[RPBE//r2SCAN+rVV10] β-Si3N4(10-10) with 4.5 NH2 and 4.5 NH per nm², after replacing 0.8 NH2 per nm² by F, 1.32 nm² cell: shift of the vacuum level from the unmodified surface, relative to the potential deep in the slab = 0.21 eV